{"compound": "ordered Mg0.4Cd0.6S0.2Te0.8", "space_group": "Cm", "method": "PET-MAD-S 1.6 (machine-learned potential)", "remark": "without LO-TO splitting", "maximum zone-center phonon frequency (no LO-TO splitting) [cm⁻¹]": 287}
{"compound": "TaSnC2", "space_group": "P-4m2", "method": "DFT (PBEsol)", "remark": "without LO-TO splitting", "maximum zone-center phonon frequency (no LO-TO splitting) [cm⁻¹]": 642}